Calculated properties

crystal, symmetry, theory, calculated largest gap near E_F [eV], calculated highest occupied to lowest unoccupied eigenvalue gap [eV]
calcite-type GaBO3, R-3c, HSE06@PBE, 6.105, 6.105